DFT results

When dichlorobis(cyclopentadienyl)hafnium adsorbed on a full inhibitor layer of acetylacetone (enol) (bound by Hacac → C5H7O2* + ½ H2; 2.7 per nm²), less one molecule per cell, on bare W(110) (1.48 nm² cell, gas at 10 Pa) is calculated with transition-state theory on rev-vdW-DF2//r²SCAN+rVV10 (remark: not checked against measurements; with estimated vibrations), the log10 of the equilibrium fractional coverage by the intact molecule at 250 °C, ignoring reactions is 0.0. When bis(acetylacetonato)dicarbonylruthenium adsorbed on a full inhibitor layer of bis(dimethylamino)dimethylsilane (bound by SiMe2(NMe2)2 + H* → SiC4H12N* + C2H7N; 0.7 per nm²) on methylated amorphous SiO2 (a model of SiOCH), with 2.8 Si-CH3 and 1.4 OH per nm² (1.45 nm² cell, gas at 10 Pa) is calculated with transition-state theory on ωB97M-V//r²SCAN+rVV10 (remark: not checked against measurements; one patch of a glass that a learned potential made; the slab may have a lower form; with estimated vibrations), the log10 of the equilibrium fractional coverage by the intact molecule at 250 °C, ignoring reactions is -7.1. When pivalic acid adsorbed on clean ruthenium (0001) surface (1.01 nm² cell, gas at 10 Pa) is calculated with transition-state theory on rev-vdW-DF2//r²SCAN+rVV10 (remark: this method missed its lab check on desorption), the log10 of the equilibrium fractional coverage by the intact molecule at 250 °C, ignoring reactions is -3.5. We ran transition-state theory on r²SCAN+rVV10 on MoCl5 adsorbed on amorphous Si3N4 slab terminated by F (4.3 per nm²) and NH (4.3 per nm²) (1.16 nm² cell, gas at 10 Pa) (remark: not checked against measurements; one patch of a glass that a learned potential made; the slab has a lower form) and found that its log10 of the equilibrium fractional coverage by the intact molecule at 250 °C, ignoring reactions is -5.1. When bis(cyclopentadienyl)dimethylhafnium adsorbed on a-HfO2 (6.7 OH/nm²) (1.19 nm² cell, gas at 10 Pa) is calculated with transition-state theory on optB88-vdW//r²SCAN+rVV10 (remark: not checked against measurements; one patch of a glass that a learned potential made), the log10 of the equilibrium fractional coverage by the intact molecule at 250 °C, ignoring reactions is -1.9. We ran transition-state theory on r²SCAN+rVV10 on MoO2Cl2 adsorbed on a full inhibitor layer of pivalic acid (bound by tBuCOOH + OH* → C5H9O2* + H2O; 3.6 per nm²), less one molecule per cell, on a-Al2O3 (7.2 OH/nm²) (1.11 nm² cell, gas at 10 Pa) (remark: not checked against measurements; one patch of a glass that a learned potential made; the slab has a lower form; with estimated vibrations) and found that its log10 of the equilibrium fractional coverage by the intact molecule at 400 °C, ignoring reactions is -5.3. We ran transition-state theory on optB88-vdW//r²SCAN+rVV10 on tetrakis(dimethylamido)hafnium adsorbed on a full inhibitor layer of pyridine (bound by pyridine → C5H4N* + ½ H2; 4.5 per nm²) on bare TiN(100) slab (1.78 nm² cell, gas at 10 Pa) (remark: not checked against measurements; with estimated vibrations) and found that its log10 of the equilibrium fractional coverage by the intact molecule at 250 °C, ignoring reactions is -7.9.